DFT results

Eliashberg theory (on r2SCAN's linear response, with PBEsol's spin-orbit correction) predicts that TaW₂ [I4/mmm, #139] (spin-orbit: if heavy) has a superconducting temperature by isotropic Eliashberg theory of 0.0 K, a superconducting temperature by anisotropic Eliashberg theory in r2SCAN, with any correction for spin-orbit coupling of 0.0 K, an electron-phonon coupling λ of 0.23, a logarithmic mean energy of the phonons that couple in r2SCAN, with any correction for spin-orbit coupling of 17.9 meV, a Sommerfeld coefficient γ in r2SCAN, with any correction for spin-orbit coupling of 4.47 mJ/(mol K²) and a product of λ and the phonons' mean square energy in r2SCAN, with any correction for spin-orbit coupling of 91 meV². isotropic Eliashberg theory in r2SCAN predicts that Ti7NbN8 [Fm-3m] has a superconducting temperature by isotropic Eliashberg theory of 18.3 K. isotropic Eliashberg theory in r2SCAN gives RuSiTc [Pnma, #62] (spin-orbit: if heavy) a superconducting temperature by isotropic Eliashberg theory of 4.5 K. isotropic Eliashberg theory in r2SCAN gives Chevrel-phase HgMo₆S₈ a superconducting temperature by isotropic Eliashberg theory of 18.4 K. In experiments on HgMo6S8 (monoclinic Mo2S3 type), the superconducting temperature is 6.3 K (synthesised at high pressure, not Chevrel phase).